Calculated properties

compound, space group, theory, density of electronic states g(E) within roughly 0.2 eV on either side of the Fermi level [states/eV per atom]
NiPdSi, P4/nmm, MS-PBEl, 0.135